First-principles data

We ran scalar-relativistic ωB97M-V on an isolated pair of neutral Ne and Sc atoms (lowest electronic state found, relative to the separate atoms) (remark: not checked against measurements) and found that its interatomic potential at 0.125 Å is 10499.6 eV, its interatomic potential at 0.15 Å is 7673.6 eV, its interatomic potential at 0.2 Å is 4434.3 eV, its interatomic potential at 0.25 Å is 2771.2 eV, its interatomic potential at 0.3 Å is 1853.7 eV and its interatomic potential at 0.35 Å is 1314.1 eV.
We ran ωB97M-V//ωB97X-D3(BJ) on Bi–SiH3 bond cleavage in gas-phase Bi(SiH3) (remark: not checked against measurements) and found that its dissociation energy at 0 K is 2.07 eV.
When the reaction O-H* + HfCpCl3 → O-Hf(C5H5)Cl2* + HCl (HfCpCl3 = trichloro(cyclopentadienyl)hafnium) at a full inhibitor layer of acetic acid (bound by AcOH + OH* → C2H3O2* + H2O; 3.4 per nm²) on a-SiO2 slab with 4.1 surface OH per nm² (1.45 nm² supercell) is calculated with optB88-vdW//r2SCAN+rVV10 (remark: not checked against measurements; an unconfirmed saddle; one patch of a glass that a learned potential made; the slab has a lower form), the apparent activation energy relative to the separated reactants is 0.52 eV, the activation energy from the adsorbed state is 1.57 eV and the shift of the transition-state energy by the inhibitor, inhibited less uninhibited surface, each at its best site is 1.06 eV.
We ran ωB97M-V/SMD//B3LYP-D4 on the transition state in the aqueous cleavage of the Si-C bond of Si(OH)3-CH2SiH3 (a cluster model of SiC or SiCO) by water (1 further explicit water, in pure water, direct path with no adduct; at this point: Si-O forms, Si-C breaks and H transfer) and found that its Wiberg bond order between the central Si and the leaving C is 0.26, its net atomic charge of the silicon centre from intrinsic atomic orbitals is 1.90 e, its IAO-derived partial atomic charge on the C being displaced is -1.20 e and its bond order (Wiberg) of the nascent Si–O bond is 0.53.